{"compound": "Li7V2O6F3", "space_group": "Cmcm", "method": "r²SCAN+U", "shear modulus μ [GPa]": 42, "Young's modulus of elasticity [GPa]": 108}
{"compound": "Cu2MgO3", "space_group": "Pmmn", "method": "HSE", "phonon MFP at 50% of cumulative κ_L at 300 K from the HSE06 Boltzmann transport equation [nm]": 95.2, "HSE06-BTE ratio of four-phonon to total scattering for heat-conducting modes at T = 300 K [%]": 6.0}
{"compound": "orthorhombic SrNbO3", "method": "r²SCAN", "difference in %R between polarizations (λ = 633 nm) [points]": 5, "imaginary part of the interband dielectric function averaged over 800–2500 nm": 0.3, "volume-normalized absorption cross-section of a small spherical particle in water, averaged over λ = 700–1350 nm [μm² per μm³]": 52.0, "volume-normalized absorption cross-section of a small spherical particle in water, averaged over λ = 400–700 nm [μm² per μm³]": 10.2}
{"compound": "Zr3WS8", "space_group": "P312", "method": "r²SCAN+rVV10", "volume per atom [Å3/atom]": 22.0}
{"compound": "NaAl4W3Re4O27", "space_group": "Pc", "method": "r²SCAN", "heat of formation [eV per atom]": -2.31}
{"compound": "Ga2Cr3O12", "space_group": "R-3", "system": "temperature: 300", "method": "r²SCAN", "lattice thermal conductivity along the c axis at 300 K (BTE, r2SCAN) [W m⁻¹ K⁻¹]": 1.06}
{"compound": "Cd4Sb3As", "space_group": "P21", "system": "temperature: 300", "method": "derived from AMSET without the carriers' screening of phonons (r²SCAN's bands fitted to HSE06's, with spin-orbit coupling), and from the phonons' Boltzmann equation (r²SCAN+rVV10)", "dimensionless figure of merit at 600 K, optimized over hole concentration, with the phonon thermal conductivity scaled from 300 K": 1.09}
{"compound": "CuPt-ordered InGaP2", "space_group": "R3m", "method": "strained cells' stresses (r²SCAN)", "longitudinal modulus used as AMSET input [GPa]": 133}
{"compound": "HfNiSi", "space_group": "F-43m", "method": "r²SCAN", "ρ_calc [g cm⁻³]": 9.27, "formation energy ΔE_cp relative to the most competing phases [meV/atom]": 58}
{"compound": "Ba2TlBi2", "space_group": "Immm", "method": "r²SCAN", "ρ_calc [g cm⁻³]": 7.46, "formation energy ΔE_cp relative to the most competing phases [meV/atom]": 54, "cohesion energy [eV per atom]": 2.98, "DOS at the Fermi level [per eV per atom]": 0.30}
{"compound": "YI2", "space_group": "I4/mmm", "method": "rev-vdW-DF2", "magnetic moment [μB per atom]": 0.00}
{"compound": "BeAl2S4", "space_group": "Fd-3m", "system": "temperature: 300, grain: 20", "method": "Boltzmann equation in PET-MAD, on a structure that the potential relaxed and DFT didn't", "ratio of coherences' conductivity κ_C to total lattice thermal conductivity at 300 K (Boltzmann equation, machine-learned force field) [%]": 4.03, "four-phonon scattering rate normalized to the total rate for heat-carrying phonons at 300 K (BTE with MLP force constants) [%]": 3.6, "phonon MFP at 50% of cumulative κ_L at 300 K from the Boltzmann transport equation with an MLIP [nm]": 46.8, "lattice thermal conductivity κ_a at 300 K (Boltzmann transport, ML potential) [W m⁻¹ K⁻¹]": 12.91, "κ_L along b at 300 K (BTE, MLIP) [W m⁻¹ K⁻¹]": 12.91, "lattice thermal conductivity along the c axis at 300 K (BTE, MLIP) [W m⁻¹ K⁻¹]": 12.91}
{"compound": "RbK2InBi2", "space_group": "Ibam", "method": "HSE", "calculated minimum vertical gap between the valence and conduction bands [eV]": 0.59}
{"compound": "platinum digermanide (PtGe2)", "space_group": "Pnnm", "method": "r²SCAN", "charge-current spin polarization P_j (majority spin positive) [%]": 0.00, "smallest principal value of the plasma frequency tensor [eV]": 3.91, "largest principal value of the plasma frequency tensor [eV]": 5.00, "ρ × λ [10⁻¹⁶ Ω m²]": 17.1, "product of bulk resistivity and mean free path along the most favourable axis [10⁻¹⁶ Ω m²]": 14.0, "resistivity times electron mean free path along the axis where the product is largest [10⁻¹⁶ Ω m²]": 19.9}
{"compound": "CAsOF7", "space_group": "Cm", "method": "r²SCAN+D4", "calculated minimum vertical gap between the valence and conduction bands [eV]": 6.29}
{"compound": "InWN2", "space_group": "P-6m2", "method": "r²SCAN", "ρ_calc [g cm⁻³]": 10.37, "formation energy ΔE_cp relative to the most competing phases [meV/atom]": 70, "cohesion energy [eV per atom]": 5.29, "DOS at the Fermi level [per eV per atom]": 0.27}
{"compound": "KZnBiSb", "space_group": "I4/mmm", "method": "r²SCAN", "shear modulus μ [GPa]": 13, "Young's modulus of elasticity [GPa]": 33}
{"compound": "Ba3BiN", "space_group": "P63/mmc", "method": "r²SCAN+rVV10", "shear modulus μ [GPa]": 17, "Young's modulus of elasticity [GPa]": 42}
{"compound": "Li7MgCu4Ge3Si", "space_group": "P-43m", "method": "r²SCAN+rVV10, from the optical spectrum", "ħω_p (Drude) [eV]": 6.06}
{"compound": "LiInSb4", "space_group": "F222", "system": "temperature: 600, bands: hse06, carriers: electrons, doping: 19", "method": "r²SCAN's bands fitted to HSE06's (with spin-orbit coupling)", "band-gap energy of the bands employed, from HSE06 with spin-orbit coupling (SOC) [eV]": 1.17}
{"compound": "calcium pyrovanadate (Ca2V2O7)", "space_group": "Ima2", "method": "r²SCAN", "heat of formation [eV per atom]": -2.89, "measured": "Ca2V2O7 (P-1): formation enthalpy = -3083.4 kJ/mol (298 K)"}
{"compound": "Nd7Th", "space_group": "Fm-3m", "method": "r²SCAN with the coupling to phonons", "r2SCAN Sommerfeld coefficient [mJ/(mol K²)]": 47.94}
{"compound": "Cu4Si5S8", "space_group": "I-4m2", "method": "HSE", "calculated minimum vertical gap between the valence and conduction bands [eV]": 3.35, "ρ_calc [g cm⁻³]": 2.55, "formation energy ΔE_cp relative to the most competing phases [meV/atom]": 91}
{"compound": "Li4PdAu3", "space_group": "Im-3m", "method": "r²SCAN", "photon-energy span of the hyperbolic band [eV]": 0.00, "C*": 4, "L* value": 90, "red–green coordinate a*": 2, "CIE b*": 3, "minimum principal-axis plasma energy ħω_p,min [eV]": 6.80}